Calculated properties

According to GGA-PBEsol, substitutional Ni on the Co site (Ni_Co) (next to 8 Co and 4 Pd) in Co5 Pd3 (space group I4/mmm, no. 139) (substituted fraction x = 1/20) has a substitution energy E_sub of -0.06 eV. According to SCAN+rVV10, substitutional Br on the S site (Br_S) (site 2 of 3) in Ag2 Cd1 Ge1 S4 (space group Pmn21, no. 31) (substituted fraction x = 1/16) (remark: doubtful: it includes the strain energy of another functional's geometry) has a substitution energy E_sub of 0.74 eV.